DFT results

DFT-r2SCAN run on KBaAu2H6 (space group C2/c, #15) finished: real part ε_1 of the complex permittivity for 633 nm light = 2.6, imaginary relative permittivity (2nk) at 633 nm = 1.8
DFT-r2SCAN run on Sc6ZrS8 (space group Fm-3m, #225) finished: real part ε_1 of the complex permittivity for 633 nm light = -3.3, imaginary relative permittivity (2nk) at 633 nm = 2.4
r2SCAN+rVV10 run on Y8Si3Te3S (space group R-3m, #166) finished: real part ε_1 of the complex permittivity for 633 nm light = 4.5, imaginary relative permittivity (2nk) at 633 nm = 13
DFT-r2SCAN run on EuGaSn (space group P63/mmc) finished: real part ε_1 of the complex permittivity for 633 nm light = 8.8, imaginary relative permittivity (2nk) at 633 nm = 25
DFT-r2SCAN run on SrAu3Ga3 (space group Pmmn) finished: real part ε_1 of the complex permittivity for 633 nm light = -12, imaginary relative permittivity (2nk) at 633 nm = 15
DFT-r2SCAN run on Ti5NbSb2 (space group P-4m2, #115) finished: real part ε_1 of the complex permittivity for 633 nm light = -2.0, imaginary relative permittivity (2nk) at 633 nm = 25
DFT-r2SCAN run on LaRuRh2Ga4 (space group R-3m, #166) finished: real part ε_1 of the complex permittivity for 633 nm light = 0.36, imaginary relative permittivity (2nk) at 633 nm = 14
DFT-r2SCAN run on SrIrSn (space group C2/m, #12) finished: real part ε_1 of the complex permittivity for 633 nm light = 1.9, imaginary relative permittivity (2nk) at 633 nm = 18
DFT-r2SCAN run on Fe3Co4Al (space group P4/mmm) finished: real part ε_1 of the complex permittivity for 633 nm light = 0.33, imaginary relative permittivity (2nk) at 633 nm = 26
DFT-r2SCAN run on Y2Cu2Sn (space group Immm, #71) finished: real part ε_1 of the complex permittivity for 633 nm light = -6.1, imaginary relative permittivity (2nk) at 633 nm = 15
DFT-r2SCAN run on parkerite-type Rh3Bi2S2 finished: real part ε_1 of the complex permittivity for 633 nm light = 5.1, imaginary relative permittivity (2nk) at 633 nm = 22
DFT-r2SCAN run on Ba2Mg12In5 (space group R-3m) finished: real part ε_1 of the complex permittivity for 633 nm light = -19, imaginary relative permittivity (2nk) at 633 nm = 23
DFT-r2SCAN run on PdCuAg2 (space group P4/mmm, #123) finished: real part ε_1 of the complex permittivity for 633 nm light = -9.2, imaginary relative permittivity (2nk) at 633 nm = 13
DFT-r2SCAN run on MgHfPd (space group P4/nmm) finished: real part ε_1 of the complex permittivity for 633 nm light = 2.8, imaginary relative permittivity (2nk) at 633 nm = 21
DFT-r2SCAN run on Mn2RhIr (space group I4/mmm, #139) finished: real part ε_1 of the complex permittivity for 633 nm light = 13, imaginary relative permittivity (2nk) at 633 nm = 41
DFT-r2SCAN run on MnPd6As (space group P4/mmm, #123) finished: real part ε_1 of the complex permittivity for 633 nm light = -1.6, imaginary relative permittivity (2nk) at 633 nm = 30